With RPBE-D3//r2SCAN+rVV10, we obtain for N2O on H-terminated Si0.5Ge0.5(100)-(2×1), with one H per dimer atom (coverage 0.82 per nm², reacted: split into N2 (unbound) and O (on Si), 1 N-O bond opened) (remark: not checked against measurements; one random arrangement of the alloy; other products may be lower) a reactive adsorption energy from the gas (negative if exothermic) of -3.59 eV.
With HSE, we obtain for S on O's site in InGaZnO4 [P2/m] (with its cations ordered, on the O site with 1 Ga + 3 In neighbours at a mean 2.15 Å, net spin 1 μB at charge +1 and 0 μB at charge 0, in a metastable form at charge +1) (remark: one charge is never the lowest (negative U); such values missed their lab check) an effective vibrational energy ħΩ of the charge +1 state along the +1/0 configuration coordinate of 22 meV, a reorganization energy in charge state 0, from the optimized geometry of charge state +1 of 1.03 eV, a dimensionless Huang–Rhys coupling constant S for the defect relaxing in charge state 0 from its charge +1 geometry of 31, an effective vibrational energy ħΩ of the charge 0 state along the +1/0 configuration coordinate of 28 meV and an emission linewidth at 0 K for electron capture by the +1 charge state of 0.49 eV.
Calculations on SiH2Cl2 on the bare cobalt (0001) surface (coverage 1.19 per nm², reacted: split into SiCl2 (on Co) and 2 × H (on Co), 2 Si-H bonds opened) with r2SCAN+rVV10 yield a Bader net charge of the original adsorbate of -0.54 e, a change in surface work function due to the adsorbate of 0.04 eV and an absolute Hirshfeld spin moment of the adsorbate of 0.19 Bohr magnetons.
Calculations on SiH4 on hydroxylated α-Al2O3 (0001) with 5.1 on-top OH and 5.1 bridging OH groups per nm² (coverage 0.73 per nm², intact) with r2SCAN+rVV10 yield a shortest non-bonded adsorbate Si to surface O distance of 3.05 Å and a maximum adsorption-induced Si–H bond length change of 0.007 Å.